r2SCAN ΔSCF on HSE06+D3(BJ) geometries gives an O atom (bonded to 2 Hf at 1.96 Å with an angle of 138°; 3.0 Å from the defect's centre; 1.7 Å into the amorphous HfO2 from the interface) at an O dangling bond (backed by one Hf) with F in place of the O (charge 0; 1.5 Å into the amorphous HfO2 from the interface) in a stack of amorphous HfO2 on monolayer WS2 (remark: atoms' shifts narrowly missed their lab check; one small model of the interface) a core-level O 1s binding-energy shift (relative to the mean line inside the amorphous HfO2 without the defect) of -0.66 eV.
r2SCAN predicts that substitutional In on the Ti site in tetragonal Ti$_2$CN (I4$_1$/amd) (ordered alloy) (remark: not checked against measurements) has a solution energy (against bulk In and bulk Ti) of 6.10 eV.
r2SCAN+rVV10//rev-vdW-DF2 gives the sublimation 1/2 Ga2(C6H15OSi)4H2(s) → GaC12H31O2Si2(g) (C6H15OSi has SMILES CC(C)(C)[Si](C)(C)[O-]) (molecular crystal, space group Pbcn, 4 formula units per primitive cell, hypothetical packing copied from the Al analogue) (remark: the same calculation in rev-vdW-DF2 missed its lab check on differences between like compounds) a static sublimation energy (no vibrations) of 192.6 kJ/mol and a sublimation enthalpy at 298 K (estimated as the static energy minus 2RT) of 187.7 kJ/mol.
r2SCAN+rVV10 gives a surface Zn atom (bonded to 3 O, and to N of the adsorbate; 0.1 Å above the adsorbate-free surface's top heavy atom; one of 2 alike) beside the adsorbed product of the step N2H4 → NHNH2* + H* (N2H4 dissociates at a bond to H) on bare wurtzite ZnO(10$\bar{1}$0) surface (adsorbed at an areal density of 0.75/nm²) (remark: the product may have lower forms) a shortest bond length Zn-O of 1.90 Å, a longest bond length Zn-O of 2.01 Å and a bond length Zn-N (to the adsorbate) of 2.05 Å.
r2SCAN predicts that an O atom (bonded to 1 In, 1 Ga and 2 Zn; 2.54 Å from the defect) at an O vacancy (charge +2; the missing O was bonded to 2 Ga and 2 Zn; nearest metals Ga at 2.1 Å, Zn at 2.2 Å, Zn at 2.3 Å, Ga at 2.4 Å and In at 3.4 Å) in amorphous InGaZnO$_4$ cooled from the melt at 3 K/ps (remark: not checked against measurements; a learned potential made the glass; without the cell's charged background, about 0.2 eV higher per unit of positive charge; with the core hole its sign may differ) has an initial-state O 1s binding-energy shift (relative to its element's mean in the defect-free film) of 0.74 eV and an initial-state O 1s binding-energy shift (relative to the same atom without the defect) of 0.65 eV.
r2SCAN+rVV10 predicts that the etch step CCl4(g) → CCl3 (near the surface, with no covalent bond to it) + Cl (on 1 Sn), where the CCl3 is held as a cation (CCl4 breaking its C-Cl bond) on adsorbate-free rutile SnO$_2$(110) (simulation cell of 1.29 nm²) (remark: not checked against measurements; sensitive to the slab's thickness) has an activation barrier (from the adsorbed state) of 0.38 eV, a transition-state energy (relative to the separated reactants) of -0.58 eV and an overall barrier (largest rise from any state to a later one) of 0.38 eV.
r2SCAN predicts that diffusion of the interstitial H along the coincidence interface of RuAl(110) with Ti-terminated TiN(111) (matched at 13:21 surface cells, rotated by 11.3°, TiN strained by 1.7% and -1.2%) (remark: this method missed its lab check; an idealized interface) has a migration barrier (along [001]) of 0.72 eV, a migration barrier (along [1-10]) of 0.72 eV, a migration barrier in the easiest direction minus the bulk's of 0.53 eV and a migration barrier in the easiest direction minus the bulk's, plus the segregation energy of -0.10 eV.
dielectric-dependent range-separated hybrid r2SCAN gives Sc on S's site in free-standing monolayer 2H-WS2 a most stable charge with Fermi level in mid gap of 0.00 e, a highest stable charge of 1 e and a lowest stable charge of -1 e.
r2SCAN gives Mn solute diffusion along the fcc-Cu Σ7 (321)/[$\bar{1}$11] symmetric tilt GB (remark: this method missed its lab check) a segregation energy from its most stable site in bulk Cu (negative if bound) of -0.36 eV.
r2SCAN+rVV10 gives the band of the Si-O stretch of OH bonded to Si (mixed with the bend of OH bonded to Si; motion of the slab's own bonds; the lower in wavenumber of 2 such; 2 modes per cell) at the reacting site before the step B-O-H* + HfCl4 → B-O-HfCl3* + HCl (earlier: BCl3 binds at O-H and loses Cl as HCl, then H2O replaces the grafted group's Cl with OH, releasing HCl (twice)) on α-cristobalite SiO$_2$(101) surface with 4.9 single silanol groups per nm² (in-plane cell area of 1.6 nm²) a mean length of the stretching bonds of 1.626 Å, a Cartesian force constant between the bond's two atoms (along the bond) of 27.1 eV/Å² and a share of the named motion in the band of 46 %.
HSE06 predicts that a complex of substitutional N on the P site and the P vacancy in zinc-blende indium monophosphide (charge 0, spin 1/2, about C1 symmetry, nucleus: N with 4 In at 2.22 to 2.25 Å, part of the defect, 2.25 Å from the atom with the most spin) (remark: this charge is never the stable one) has a net p spin on the atom (in its PAW sphere) of 0.052 electrons.
HSE06 (partly with r2SCAN force constants) + T-matrix predicts that S on Si's site in diamond cubic Si (Fd-3m) (charge +1, 1 unpaired electron) (remark: not checked against measurements; leaves out scattering by the defect's spin or reorientation; from a small supercell, whose images affect the defect strongly) has a lowest resonant phonon-scattering frequency (sharp or broad, from the scattering phase shifts) of 2.6 THz.
DD-r2SCAN gives Mg on Al's site next to Zn on Al's site in wurtzite AlN (P63mc) (in its lowest form at each charge) (remark: the spin is unsure; not checked against measurements) a lowest principal value of the elastic dipole (positive if it expands the crystal) (charge +1, Fermi level at the valence band top) of 10.7 eV, a middle principal value of the elastic dipole (positive if it expands the crystal) (charge +1, Fermi level at the valence band top) of 13.8 eV and a highest principal value of the elastic dipole (positive if it expands the crystal) (charge +1, Fermi level at the valence band top) of 16.4 eV.
r2SCAN+rVV10 predicts that Er:Hf$_{0.5}$Zr$_{0.5}$O$_2$ in the antipolar Pbca phase, 6.25 cation% Er, with compensating V_O on 1.56% of O sites (in-plane lattice fixed to the polar phase's (111) plane at 0% biaxial strain, most stable orientation of this phase, one Hf$_{15}$Zr$_{15}$Er$_2$O$_{63}$ special quasirandom structure) has an effective coordination number of Er of 6.4, a mean bond length of Er of 2.247 Å, an effective coordination number of Hf of 6.8, a mean bond length of Hf of 2.134 Å, an effective coordination number of Zr of 6.7 and a mean bond length of Zr of 2.147 Å.
HSE06 on r2SCAN geometries gives a Zn atom (bonded to 4 O; to 3 O without the defect; 3.92 Å from the defect) at interstitial H (charge +1; as a hydroxyl; nearest metals Zn at 2.4 Å, Zn at 2.5 Å, In at 2.6 Å, In at 2.9 Å and Zn at 2.9 Å) in amorphous In-Zn mixed oxide with a molar In-to-Zn ratio of 1:3 (remark: such values missed their lab check; a learned potential made the glass; includes a lasting rearrangement of the glass) a quadrupole coupling C_Q of ⁶⁷Zn of 30.7 MHz.
r2SCAN+rVV10//rev-vdW-DF2 gives Si$_2$H$_6$ adsorbed on the (10$\bar{1}$5) surface of Ru precovered with 2.4 Me-amd per nm² (1.69 nm² cell, Me-amd: N,N'-dimethylacetamidinate) (remark: the same calculation in rev-vdW-DF2 missed its lab check on clean surfaces; an adsorbate has partly split; an adsorbed state may be short-lived; it may split as it lands) an adsorption energy (negative if bound) of -4.71 eV.